With WC, we obtain for HfZnO3 (space group R-3) a calculated minimum direct energy gap of 4.160 eV.
With DD-r2SCANH, we obtain for C8H10N2O3 (space group Cc) (at p = 2 GPa) a calculated minimum direct energy gap of 4.770 eV.
With evGW0@r2SCAN, we obtain for ScNaTe2 (space group R-3m) a calculated minimum direct energy gap of 2.928 eV.
With HSE06, we obtain for Ga3AlN2P2 (space group Pm) a calculated minimum direct energy gap of 1.171 eV and a median energy of optical excitations of 6.238 eV.
With vdW-DF-cx, we obtain for ordered Zr0.25Ti0.75Se3 (space group Cm) (-0.5% strain applied along the [100] axis) (remark: doubtful: the gap is so narrow that the bands may be crossed or inverted) a calculated minimum direct energy gap of 0.181 eV.
Calculations on YLuO3 (space group R-3c) with r²SCAN yield a calculated minimum direct energy gap of 3.679 eV.
Calculations on Zr2TiS5Se (space group Cm) with HSE06+D3 yield a calculated minimum direct energy gap of 1.448 eV and a harmonic average of the effective mass of holes over crystal directions of 0.327 m₀.
With HSE06, we obtain for MgCuP (space group P4/nmm) a calculated minimum direct energy gap of 1.160 eV, a harmonic average of the effective mass of holes over crystal directions of 0.192 m₀, a Hill shear modulus of 49.68 GPa, a Hill-averaged Young's modulus of 127.1 GPa, an elastic stiffness coefficient c11 of 184.5 GPa and an elastic stiffness coefficient c12 of 24.82 GPa.
With evGW@r2SCAN, we obtain for K4CuAgSbBi (space group Cm) (+0.5% uniaxial strain along [001]) a calculated minimum direct energy gap of 2.215 eV.
Calculations on Mo4ZrHfO16 (space group C2) (at p = 5 GPa) with GLLB-SC yield a calculated minimum direct energy gap of 4.983 eV.
Calculations on CsKH2Cl4 (space group I422) (on the lattice of CsKH2Br4) with HSE06 yield a calculated minimum direct energy gap of 6.163 eV.
With HSE06+D3, we obtain for C6H6N2O2 (space group Pna21) (at p = 2 GPa) a calculated minimum direct energy gap of 3.802 eV.
Calculations on NbAlCa2O6 (space group C2/m) with GGA-PBEsol yield a calculated minimum direct energy gap of 3.422 eV.
Calculations on B6NP5 (space group Pmm2) with HSE06 yield a calculated minimum direct energy gap of 1.745 eV.
Calculations on marcasite iron(II) disulfide (space group Pnnm) (+1.2% strain applied along the [010] axis) with GGA-PBEsol yield a calculated minimum direct energy gap of 1.232 eV.
With rVV10, we obtain for C4H5N3O2 (space group P1) (at p = 2 GPa) (remark: doubtful: it relaxed to a cell whose proportions differ from the given one's by over 8%) a calculated minimum direct energy gap of 1.731 eV.